Q: What does mBJ give for Sr2ScTaO6 (P4/mmm) (remark: doubtful)?
A: The conduction-band effective mass is 0.56 m₀.

Q: What does r2SCAN meta-GGA give for SrBiFeTiO6 (R3) (remark: not the ground state; doubtful)?
A: The conduction-band effective mass is 2.85 m₀.

Q: What does r2SCAN meta-GGA give for Al4CO4 (Cmc21)?
A: The conduction-band effective mass is 0.40 m₀.

Q: What does mBEEF give for CsGeBiI6 (P312)?
A: The conduction-band effective mass is 0.80 m₀.

Task: estimate the r2SCAN meta-GGA result for MgPb3S4 (C2/m) (+2% (001) biaxial strain).
Answer: conduction-band effective mass 0.28 m₀

Task: estimate the HSE06 hybrid DFT result for Ca2MnSbO6 (C2/m) (+3.6% shear deformation between [001] and [010]) (remark: not the ground state).
Answer: conduction-band effective mass 1.46 m₀

Q: What does mTASK give for Cd5BeS3Te3 (Cm)?
A: The conduction-band effective mass is 0.21 m₀.

Q: What does DFT (PBEsol) give for a free-standing 2D crystal of BiSbTe3?
A: The conduction-band effective mass is 0.09 m₀.

Task: estimate the TASK result for C5H3IN2O2 (P1) (at 4 GPa) (remark: doubtful).
Answer: conduction-band effective mass 2.43 m₀

Q: What does WC give for Al4B3As7 (Imm2) (remark: doubtful)?
A: The conduction-band effective mass is 0.29 m₀.

Q: What does GLLB-SC give for C4H5IN2O (P-1) (at 2 GPa) (remark: doubtful)?
A: The conduction-band effective mass is 1.84 m₀.

Task: estimate the r2SCAN+rVV10 result for C5H6N2O5 (P-1) (-2.4% (001) biaxial strain).
Answer: conduction-band effective mass 3.65 m₀

Q: What does DFT (PBEsol) give for orthorhombic Sr2Ge (Pnma) (in the Sr2Si lattice) (remark: doubtful: the gap is so narrow that the bands may be inverted)?
A: The conduction-band effective mass is 0.15 m₀.

Q: What does DFT (PBEsol) give for CuGaSi2O6 (R3) (at 20 GPa)?
A: The conduction-band effective mass is 0.40 m₀.

Task: estimate the r2SCAN meta-GGA result for RbLuTe2 (P63/mmc).
Answer: conduction-band effective mass 0.47 m₀

Task: estimate the r2SCAN meta-GGA result for Ag3LaGa2O6 (C2/m) (+2% uniaxial deformation along [100], cell otherwise fixed).
Answer: conduction-band effective mass 0.40 m₀